Simulation summary

We ran transition-state theory on optB88-vdW//r²SCAN+rVV10 on the reaction O-H* + Ru(EtCp)2 → O-Ru(EtCp)* + EtCpH (Ru(EtCp)2 = bis(ethylcyclopentadienyl)ruthenium) at a full inhibitor layer of acetic acid (bound by AcOH + OH* → C2H3O2* + H2O; 3.4 per nm²) on amorphous SiO₂ with 4.1 OH per 100 Å² of surface (1.45 nm² cell, gas at 10 Pa) (remark: not checked against measurements; one patch of a glass that a learned potential made; the slab has a lower form; with estimated vibrations) and found that its Arrhenius activation energy of the reaction from the adsorbed state at 250 °C is 2.81 eV, its log10(k/s⁻¹) from the adsorbed state at 250 °C is -16.0, its base-10 logarithm of the reverse rate coefficient in s⁻¹ at 250 °C is 7.1, its log10 k in s⁻¹ for the product desorption step at 250 °C is 13.0 and its log10 of the reactive sticking probability at 250 °C is -24.4.